Within MACE-MPA-0 (machine-learned potential), Pd7Ni2 (#69) is found to have an isotropic shear modulus μ (Hill approximation) of 57.98 GPa, a Hill-averaged Young's modulus of 155.1 GPa, a highest Gamma-point phonon wavenumber of the calculated cell of 202.7 cm⁻¹, a Poisson's ratio νH in the Hill approximation of 0.337, a longitudinal wave velocity of the polycrystalline aggregate of 4.642 km s⁻¹ and a polycrystalline transverse sound velocity of 2.300 km s⁻¹.
Within r2SCAN, Au2SrBa4S7O (#8) ((100) biaxial strain, ε = -1.5%) is found to have a minimum optical phonon frequency ω_min at the Γ point (imaginary modes negative) of 25.90 cm⁻¹.